Relaxed structures from a DFT study of the gas-phase ligand exchange MoO2Cl2 + Ga(CH3)3 → MoO2(CH3)Cl + Ga(CH3)2Cl

They can include metastable forms and fragments. Learned potentials proposed many of the starting structures.

The products' complex (3 C, 2 Cl, 1 Ga, 9 H, 1 Mo and 2 O atoms, singlet), relaxed in ωB97X-D3(BJ):
18
pbc="F F F"
Mo -1.817 0.195 0.666
Cl -2.886 1.707 -0.637
Cl 0.293 1.778 0.04
O -3.125 -0.644 1.232
O -0.824 -0.991 -0.092
Ga 0.872 -0.239 -0.956
C 2.304 -1.036 0.103
H 2.459 -2.091 -0.169
H 3.25 -0.497 -0.055
H 2.056 -0.985 1.174
C 0.422 -0.104 -2.849
H -0.574 0.351 -2.965
H 1.149 0.53 -3.379
H 0.414 -1.094 -3.329
C -1.081 0.683 2.57
H -1.54 0.066 3.353
H 0.014 0.631 2.601
H -1.385 1.739 2.693

The reactants' complex (3 C, 2 Cl, 1 Ga, 9 H, 1 Mo and 2 O atoms, singlet), relaxed in ωB97X-D3(BJ):
18
pbc="F F F"
Mo 0.202 2.017 -1.705
Cl 0.311 3.341 0.09
Cl -1.839 1.871 -2.6
O 1.184 2.676 -2.855
O 0.837 0.504 -1.38
Ga 0.034 -0.724 0.511
C 1.47 -0.071 1.698
H 1.466 1.026 1.796
H 2.463 -0.386 1.341
H 1.34 -0.487 2.712
C 0.13 -2.495 -0.349
H 1.165 -2.771 -0.602
H -0.262 -3.272 0.331
H -0.475 -2.531 -1.268
C -1.725 0.204 0.535
H -1.687 1.302 0.625
H -2.362 -0.059 -0.323
H -2.25 -0.145 1.442
